Formula  Symmetry  Case  Theory  Remark  Result
RuAl(110) at a terrace F density of 1.0 per nm²  -  etch step *Ru + *F → RuF(g) (the Ru is an adatom, and takes F from the terrace), 1.00 nm² cell  transition-state theory on RPBE//r2SCAN+rVV10  not checked against measurements; its electronic state is in doubt; r2SCAN+rVV10's magnetism here may be an artefact; the products lie above the transition state  log10 of the rate coefficient for barrier crossing in s⁻¹ at 25 °C 11.1; log10 of the rate coefficient for barrier crossing in s⁻¹ at 250 °C 11.7; log10 of the rate coefficient for barrier crossing in s⁻¹ at 600 °C 12.0
amorphous In-Ga-O with In:Ga = 1:5  -  O atom (bonded to 1 In and 2 Ga; 2.80 Å from the defect) at interstitial H (charge +1; as a hydroxyl; nearest metals Ga at 2.3 Å, Ga at 2.5 Å, Ga at 2.6 Å, Ga at 2.7 Å and Ga at 2.9 Å)  LAK on r2SCAN geometries  such values missed their lab check; a learned potential made the glass  nuclear quadrupole coupling constant C_Q of ¹⁷O 4.23 MHz
cyclo[CH2CH2CH2CH2CH2CH2] adsorbed on the mixed Mo/Si termination of tetragonal-phase MoSi2(110)  -  -  detailed balance with unit sticking on optB88-vdW//rev-vdW-DF2  the same calculation in rev-vdW-DF2 missed its lab check on binding energies  log10(k_d/s⁻¹) for desorption at 200 °C 8.1; log10(k_d/s⁻¹) for desorption at 300 °C 9.3; log10(k_d/s⁻¹) for desorption at 400 °C 10.2
Ge monovacancy in the vicinity of the Si0.5Ge0.5(001)/SiO2 interface with Si0.5Ge0.5 epitaxially strained to Si  -  6.2 Å into the Si0.5Ge0.5 from interface 2, at a site bonded to 2 Ge + 2 Si  HISS  one site in one model; shallow levels aren't counted  most stable defect charge state with the Fermi energy at the valence-band maximum of Si0.5Ge0.5 0.00 e; lowest-energy charge state with the Fermi level at the Si0.5Ge0.5 CBM -2 e
V_N near the SiO2/GaN(1-100) interface  -  1.7 Å into the GaN from interface 1, at a site bonded to 4 Ga, Fermi level at the VBM of GaN, against N2 molecules  hybrid DFT (HSE06)  one site in one model; the defect moves or rebonds away from this site; not checked against measurements  formation energy for a defect charge of +1 -0.39 eV
Ge(100)-(2×1) + 1 Cl per dimer atom + 1.6 O/nm²  -  removal of one surface atom as GeO(g), 1.28 nm² cell  r2SCAN+rVV10  not checked against measurements; a rebuilt layer, which a real surface needn't reach; an upper bound  ΔE_rem (minimum over sites found, any ligands supplied by the surface) 3.84 eV
β-Si3N4(10-10) with 4.5 NH2 and 4.5 NH per nm²  -  gain peak (mostly the symmetric C-H stretch of CH3 bonded to Si) in the infrared difference spectrum (after less before, reacting groups only, field normal to the surface, 20 cm-1 line width) of the step N-H* + SiMe3(NMe2) → N-SiMe3* + HNMe2, 1.3 nm² cell  r2SCAN+rVV10  such values missed their lab check in r2SCAN+rVV10; the product may have lower forms  harmonic frequency ω 3012 cm^-1
HfZrO4  Pc  W on Hf's site next to interstitial O, polar orthorhombic phase, Hf and Zr in alternate (001) planes, charge -2, spin 1, about C1 symmetry, nucleus: O with 1 W at 2.08 Å, 2 Zr at 2.13 to 2.30 Å and 1 Hf at 2.24 Å, 2.08 Å from the atom with the most spin  r2SCAN on HSE06 geometries  in a test radical the isotropic part was over 25% off the all-electron value  ¹⁷O Fermi contact term -3.72 MHz; anisotropic part b of the ¹⁷O hyperfine interaction (A∥ = a_iso + 2b) 2.44 MHz
gas-phase abstraction reaction of TaF5 with GeH3 to give TaF4 and GeH3F  -  -  PW6B95-D3(BJ)//ωB97X-D3(BJ)  the same calculation in ωB97M-V missed its lab check on transition metals' reaction enthalpies; strong spin-orbit coupling is left out  ΔH of reaction at 298 K 44.0 kJ mol⁻¹
amorphous In-Ga-Zn-O (In:Ga:Zn = 1:2:1)  -  Zn atom (neighbours O at 1.95, 1.96, 2.01 and 2.06 Å; nearest metal Zn at 3.00 Å), defect-free, quenched sample 8  LAK ΔSCF on r2SCAN geometries  not checked against measurements; a learned potential made the glass  Zn 2p core-level binding energy shift relative to the Zn average in the defect-free film 0.19 eV
TaN  P-62m  ε-phase structure, in shear on (11-20) along [0001], other stresses relaxed  RPBE  not checked against measurements  engineering shear strain at peak shear stress 17.5 %
monoclinic HfO2(-111), initially bare, with 0.8 HF per nm² added  -  recoil ejection of HfF from the surface, kick along the outward normal to the group HfF as a whole with ligands that it shared with its neighbours, which has 6 Hf-O and 1 F-Hf bonds to the surface and whose Hf lies 1.71 Å below the highest atom, 1.31 nm² cell at 0 K, one trajectory after a recoil of 16.88 eV, the departing fragment being the kicked atoms with any ligands that hung on them, less any that have broken away  r2SCAN molecular dynamics  may be off, as the trajectory didn't conserve energy well  μ of the departing fragment within its integration spheres at 13.3 fs 0.00 μB; μ of the departing fragment within its integration spheres at 26.8 fs 0.00 μB; μ of the departing fragment within its integration spheres at 43.3 fs 0.00 μB; μ of the departing fragment within its integration spheres at 62.8 fs 0.00 μB; μ of the departing fragment within its integration spheres at 86.8 fs 0.00 μB; μ of the departing fragment within its integration spheres at 119.8 fs 0.00 μB
Al at the Σ9 (114)[1-10] symmetric tilt grain boundary in bcc W  -  substituting for W 2.1 Å from the boundary plane, one solute atom per 0.85 nm²  DFT (r2SCAN)  this method missed its lab check  segregation energy relative to a substitutional site in bulk W (negative = favorable segregation) -0.01 eV
the aqueous equilibrium [Ru(H2O)6]²⁺ + C10H12N2O8⁴⁻ ⇌ [Ru(C10H12N2O8)(H2O)]²⁻ + 5 H2O  -  ligand, in any protonation state: ethylenediaminetetraacetate  LC-ωPBE-D3(BJ)/SMD//B3LYP-D4 with no outer waters  the same calculation in ωB97M-V/SMD missed its lab check; the method's mean absolute error on like measurements is 10.4 log units  log₁₀ K_bind (25 °C) 56.6
amorphous In-Ga-Zn oxide (In:Ga:Zn = 1:4:1)  -  O atom (bonded to 3 Ga; 2.58 Å from the defect) at an O vacancy holding one H (charge +1; as H on metal; the missing O was bonded to 1 In and 3 Ga; nearest metals Ga at 1.9 Å, Ga at 2.1 Å, Ga at 2.5 Å, In at 2.5 Å and Ga at 3.2 Å)  DFT (r2SCAN)  not checked against measurements; a learned potential made the glass; without the cell's charged background, about 0.2 eV higher per unit of positive charge; with the core hole its sign may differ  initial-state O 1s core-level shift (CLS) from the mean O binding energy in the defect-free film 0.21 eV; initial-state O 1s core-level shift (CLS) from the same atom's binding energy in the pristine structure 0.23 eV
wurtzite ZnO  P63mc  Na on Zn's site  DD-RSH-CAM  not converged with the cell's size; the host's gap may be too wide; this method missed its lab check  transition level ε(+/0) measured from the VBM 0.90 eV; transition level ε(+/0) measured down from the CBM 3.04 eV